antipolar o-Hf0.5Zr0.5O2 (Pbca) with 12.5% La cation substitution compensated by 3.12% vacancies on the O sublattice, clamped to the polar phase's (001) plane at +2% biaxial strain, in its own lowest orientation, one quasi-random Hf14Zr14La4O62 cell by GGA-PBEsol (remark: not checked against measurements; the polar phase is strongly distorted) -> energy above the polar Pca2_1 film -7.7 meV per formula unit
intermediate of the gas-phase ligand exchange Pt(CH3)2(cod) + SiH(CH3)3 → PtH(CH3)(cod) + Si(CH3)4, singlet, whose only reacting bonds are the old Pt-C and the new Pt-H; cod: 1,5-cyclooctadiene by ωB97M-V//ωB97X-D3(BJ) (remark: not checked against measurements) -> enthalpy change from the free reactants at 298 K 3.9 kJ mol⁻¹
β-Ga2O3, nearest-neighbor Va_O–N_O pair, on the O site with 3 Ga neighbours at a mean 1.91 Å and the O site with 4 Ga neighbours at a mean 2.01 Å, net spin 0 μB at charge +1 and 1 μB at charge 0, in a metastable form at charge +1 by HISS (remark: one charge is never the lowest (negative U); one vibration describes it poorly; from an extrapolated curve; such values missed their lab check) -> Huang–Rhys factor on the q = 0 potential energy surface, starting from the q = +1 structure 96
AlFI2 on Al-terminated NiAl(100) by optB88-vdW//rev-vdW-DF2 (remark: the same calculation in rev-vdW-DF2 missed its lab check on binding energies) -> ΔG_ads (harmonic approximation, 200 °C, 10 Pa) -1.71 eV, ΔG_ads (harmonic approximation, 300 °C, 10 Pa) -1.45 eV, ΔG_ads (harmonic approximation, 400 °C, 10 Pa) -1.19 eV
beta-N4Si3, nearest-neighbor Va_N–Hf_Si pair, on the N site with 3 Si neighbours at a mean 1.73 Å, net spin 0 μB at charge +3 and 1 μB at charge +2, in a metastable form at charge +2 by HSE (remark: one charge is never the lowest (negative U); one vibration describes it poorly; such values missed their lab check) -> Huang–Rhys factor on the q = +3 potential energy surface, starting from the q = +2 structure 51, ħΩ (charge +3, +3/+2 configuration coordinate) 26 meV, Huang–Rhys factor on the q = +2 potential energy surface, starting from the q = +3 structure 46, ħΩ (charge +2, +3/+2 configuration coordinate) 39 meV, PL FWHM (0 K, electron capture, initial charge +3) 0.48 eV
Ir(CH2CHCH2)3* → Ir(CH2CHCH2)2* + CH2CHCH2* on Ir(211) with 2.2 CH2CHCH2/nm² preadsorbed, 1.82 nm² cell by harmonic transition-state theory on rev-vdW-DF2 (remark: this method missed its lab check on clean surfaces' barriers; may be too fast, as any rise to the separated fragments isn't counted) -> log10 k_fwd (s⁻¹) at 200 °C 8.9, log10 k_fwd (s⁻¹) at 300 °C 9.7, log10 k_fwd (s⁻¹) at 400 °C 10.3, log10 of the reactive sticking probability at 300 °C, assuming no blocking by the layer 0.0
aqueous oxidation of the Si-H bond of Si(OSiH3)2(SiH3)-H (a cluster model of silicon's native oxide) by peracetic acid with HF, 3 further explicit waters, etchant at 1 mol/L, its parts already together, multistep oxidation by r2SCAN-D4/SMD//B3LYP-D4 (remark: this method missed its lab check; the change with temperature is unreliable) -> common logarithm of the transition-state theory (TST) rate per bond per second with 1 molar pre-associated etchant at 80 °C 2.6
oxygen interstitial near the heterointerface of an amorphous HfO2 film on amorphous InGaZnO4, 4.5 Å into the amorphous InGaZnO4 from interface 2, bonded to 2 O at charge +2, bonded to 1 In + 2 Zn at charge -2 by HSE (remark: one site in one model; not converged with the cell's size; this method missed its lab check; includes rebonding) -> vertical transition level relative to the a-InGaZnO4 valence band maximum, q = +1 → 0 3.16 eV, E(q = 0, geometry of q = +1) − E(q = 0, relaxed geometry) 1.76 eV, mass-weighted atomic displacement on charge capture or emission, ΔQ (+1/0) 6.0 amu^½ Å
near-interfacial V_O center in the Al2O3 (amorphous)/β-Ga2O3(-201) stack, 1.1 Å into the amorphous Al2O3 from interface 1, at a site bonded to 3 Al by HISS (remark: one site in one model; not converged with the cell's size; a lower structure may be missing; the same calculation in HSE06 missed its lab check) -> thermodynamic transition level ε(+2/0) relative to the β-Ga2O3 VBM 4.33 eV
Al vacancy near the interface of Al0.5Ga0.5N strained in-plane to the GaN(0001) lattice, 1.0 Å into the Al0.5Ga0.5N from interface 2, the N face, (000-1), of GaN against Al0.5Ga0.5N, at a site bonded to 4 N by HSE (remark: one site in one model; the defect moves or rebonds away from this site; not converged with the cell's size; this method missed its lab check; includes rebonding) -> mass-weighted atomic displacement on charge capture or emission, ΔQ (+3/0) 11.5 amu^½ Å
GaP, Ti_Ga, charge 0, spin 1/2, about D2 symmetry, nucleus: P with 4 Ga at 2.35 to 2.36 Å, 5.97 Å from the atom with the most spin, mean of 4 alike by DD-PBE0 on HSE06 geometries -> Voronoi spin population of the atom 0.002 electrons
the aqueous cleavage of the Si-O bond of Si(OH)3-OSi(OH)2F (a cluster model of SiO2) by F⁻, 3 further explicit waters, etchant at 1 mol/L, associative path by LC-ωPBE-D3(BJ)/SMD//B3LYP-D4 (remark: this method missed its lab check) -> reactant-complex free energy at 25 °C, referenced to the free reactants -0.8 kJ mol⁻¹, Gibbs free energy of the first transition state (Si-F bond formation) relative to the separated reactants at 25 °C 38.5 kJ mol⁻¹, ΔGIM relative to the sum of the isolated reactants (adduct intermediate, T = 25 °C) 14.4 kJ mol⁻¹, free energy of the second transition state (Si–O bond breaking) relative to the isolated reactants at 25 °C 52.4 kJ mol⁻¹, Gibbs free energy of the product complex relative to the separated reactants at 25 °C 30.0 kJ mol⁻¹
hydroxylated α-cristobalite SiO2(101) (single silanols, 4.9 OH/nm²), band of the Si-O stretch of O bonded to Hf and Si (mixed with the Hf-O stretch of O bonded to Hf and Si; one mode per cell) at the reacting site before the step O-Hf(C5H5)2Cl* + H2O → O-Hf(C5H5)2(OH)* + HCl (earlier: HfCp2Cl2 binds at O-H and loses Cl as HCl), 1.6 nm² cell by GGA-PBEsol (remark: not checked against measurements) -> absolute IR intensity A per cell (E-field perpendicular to the surface) 450 km/mol
the reaction CH2C(CH2)NC* → CH2CCH2* + CN* on Ni/Si-terminated NiSi(111) by optB88-vdW//rev-vdW-DF2 (remark: not checked against measurements) -> ΔrE for separately adsorbed species -0.40 eV
antipolar orthorhombic (Pbca) ZrO2 with Sr on 6.25% of the cation sites and W on 6.25% of the cation sites, stress-free, one quasi-random Zr28Sr2W2O64 cell by r2SCAN+rVV10 (remark: not checked against measurements) -> minimum pseudocubic lattice parameter 5.061 angstrom, intermediate pseudocubic lattice constant 5.111 angstrom, maximum pseudocubic lattice parameter 5.266 angstrom
Ru (P6_3/mmc, No. 194), randomly distributed substitutional Pt on Ru sites, 3.1 per 100 lattice sites, atoms at rest, averaged over directions by PBEsol + Kubo-Greenwood -> ρ_res 3.3 μΩ cm, ρ_res/c (c = defect concentration) 1.1 μΩ cm per % of sites
hydroxylated monoclinic HfO2(-111), with 2.3 terminal OH and 2.3 bridging OH per nm², C atom (bonded to 3 H and C; one of 2 alike) of intact adsorbed SiH3(NEt2), coverage 0.76 per nm² by PBEsol ΔSCF on r2SCAN+rVV10 geometries (remark: its lab check passed, but had no case like this) -> C 1s core ionization energy (relative to the vacuum level of the surface with no adsorbate, calibrated using one experimental peak) 289.52 eV
IrO2 (P42/mnm), Ar trapped at a vacancy of O, Ar next to 3 Ir and 6 O by r²SCAN (remark: not checked against measurements) -> interstitial Ar–vacancy binding energy without zero-point correction (positive = attractive) 4.35 eV, E_bind(Ar_i–vacancy) incl. ZPE (attraction positive) 4.36 eV
amorphous gallium zinc oxide with an atomic Ga:Zn ratio of 1:2, O atom (bonded to 1 Ga and 3 Zn; 3.82 Å from the defect) at an O vacancy (charge +2; the missing O was bonded to 1 Ga and 3 Zn; nearest metals Zn at 2.3 Å, Zn at 2.4 Å, Zn at 2.7 Å, Ga at 3.0 Å and Ga at 3.5 Å) by LAK on r2SCAN geometries (remark: such values missed their lab check; a learned potential made the glass) -> nuclear quadrupole coupling constant C_Q of ¹⁷O -1.99 MHz
bare Mo(110), reaction Cu(acac)2 → Cu(acac)* + acac* (dissociative adsorption), 1.12 nm² cell by r2SCAN+rVV10 (remark: a bond of the adsorbed molecule has already changed) -> zero-point energy correction to the adsorption energy before reaction -0.12 eV
AlN, nearest-neighbor Hf_Al–Ca_Al pair, charge -1, spin 1/2, about C1 symmetry, nucleus: N with 4 Al at 1.87 to 1.90 Å, 3.59 Å from the atom with the most spin by PBEsol on HSE06 geometries -> isotropic part of the nitrogen-14 hyperfine tensor 22.2 MHz, ¹⁴N anisotropic hyperfine constant b (A∥ = a + 2b) 1.18 MHz, CQ(¹⁴N) -0.27 MHz, Voronoi spin population of the atom 0.038 electrons
rutile O2Sn (P4_2/mnm, No. 136), nearest-neighbor Zn_Sn–N_O pair, charge +2, spin 1/2, about C1 symmetry, nucleus: N with 2 O at 1.35 to 1.36 Å and 1 Zn at 2.17 Å, part of the defect and with the most spin by r2SCAN on HSE06 geometries -> CQ(¹⁴N) 5.06 MHz, Voronoi spin population of the atom 0.602 electrons
pristine amorphous Al2O3, etch step *AlCl + HCl(g) → *AlCl-Cl + H (on 1 Cl) (HCl splitting its H-Cl bond; once the site has reacted with 1 HCl), at a site with one Al that starts bonded to O at 1.71, O at 1.79, O at 1.82 and Cl at 2.11 Å, 1.11 nm² cell by HSE06-D3(BJ)//r2SCAN+rVV10 (remark: one patch of a glass that a learned potential made) -> calculated HOMO–LUMO gap of the thin slab before the step, including surface states 5.37 eV, E_HOMO (slab, before reaction, vs. vacuum) -8.25 eV, lowest unoccupied level of the slab relative to the vacuum level before reaction -2.89 eV, calculated thin-slab band gap including surface states at the transition state 5.35 eV
polar orthorhombic (Pca21) HfO2 with Sc on 6.25% of the cation sites and compensating vacancies on 1.56% of the O sites, (001) film at 0% biaxial strain, one quasi-random Hf30Sc2O63 cell, lowest unconstrained path found for polarization reversal in 32 formula units by HSE06 on r2SCAN+rVV10 geometries -> calculated band gap (at the transition state) 5.30 eV
amorphous In-Zn oxide (In:Zn = 1:3), Zn atom (bonded to 4 O; 3.52 Å from the defect) at interstitial H (charge -1; as H on metal; nearest metals Zn at 1.6 Å, Zn at 1.7 Å, In at 3.0 Å, Zn at 3.0 Å and In at 3.1 Å) by r²SCAN (remark: such values missed their lab check; a learned potential made the glass; the structure isn't a minimum in HSE06; usually not the lowest form at this charge; the sign means little, as η is near 1) -> zinc-67 quadrupolar coupling C_Q -25.4 MHz, EFG asymmetry parameter η 0.95
ordered Mg0.5Zn0.5O (Pmc2_1, No. 26), K_i, an ordered alloy, with the pure elements as reservoirs by r2SCAN with HSE06 band edges (remark: a lower state may be missing; not checked against measurements) -> formation energy with the Fermi level at midgap 2.19 eV, q minimizing the formation energy E_f(q) at EF = Eg/2 above the VBM 1 e
initially bare anatase TiO2(001) after replacing 5.5 O per nm² with S, 1.28 nm² cell by r2SCAN+rVV10 (remark: the starting surface has a lower form) -> HOMO level of the slab's upper half relative to vacuum -7.02 eV, LUMO level of the upper half of the slab relative to vacuum -5.86 eV
oxygen interstitial near the heterointerface of an amorphous ZrO2 film on amorphous Al2O3, 4.3 Å into the amorphous ZrO2 from interface 1, bonded to 1 O + 2 Zr at charge +2, bonded to 3 Zr at charge -2, Fermi level at the VBM of amorphous ZrO2, against O2 molecules by r²SCAN (remark: one site in one model; includes a wider rearrangement of the stack; the defect moves or rebonds away from this site; its depth differs with its charge; not checked against measurements) -> E^f (q = +2) -0.08 eV
amorphous 2:1:3 indium-gallium-zinc oxide, O atom (of a hydroxyl; neighbours In at 2.12 Å (which has 5 O), Zn at 2.24 Å (5 O), In at 2.28 Å (6 O); H at 1.009 Å; 1.01 Å from the defect) at interstitial H (charge +1; as a hydroxyl; nearest metals Zn at 2.5 Å, In at 2.7 Å, In at 2.7 Å, In at 2.7 Å and Zn at 2.9 Å) by r2SCAN with a full core hole (remark: such values missed their lab check; a learned potential made the glass; includes a lasting rearrangement of the glass) -> O K-edge XANES onset shift (same atom, with defect minus without) 1.73 eV, defect-induced shift of the same atom's O K-edge absorption centroid 1.24 eV
O_i near the SiO2/Si-strained Si0.75Ge0.25(001) interface, 3.7 Å into the amorphous SiO2 from interface 2, bonded to 1 O + 1 Si at charge 0, bonded to 2 Si at charge -2 by r²SCAN (remark: one site in one model; shallow levels aren't counted; the defect moves or rebonds away from this site; its depth differs with its charge) -> q(EF = E_VBM), Si0.75Ge0.25 -1 e, most stable defect charge when the Fermi energy is at the bottom of the Si0.75Ge0.25 conduction band -2 e
amorphous gallium zinc oxide with an atomic Ga:Zn ratio of 2:1, O atom (bonded to 3 Ga; 2.91 Å from the defect) at an O vacancy with one H 3.0 Å away (charge -1; as H on metal; the missing O was bonded to 2 Ga and 2 Zn; the metals nearest to the vacant site are Ga at 1.1 Å, Ga at 1.7 Å, Zn at 2.5 Å, Ga at 3.2 Å and Zn at 3.4 Å) by HSE06 on r2SCAN geometries (remark: such values missed their lab check; a learned potential made the glass; metals trap two of the electrons; includes a lasting rearrangement of the glass) -> nuclear quadrupole coupling constant C_Q of ¹⁷O 4.93 MHz
an extra Mn atom in organosilicate glass (SiCOH) with two methyl groups to three Si, charge +1, mean over cells' lowest sites by r²SCAN (remark: the glass is a bond-switching model) -> Mn Bader charge 1.04 e, total magnetisation 5.5 μB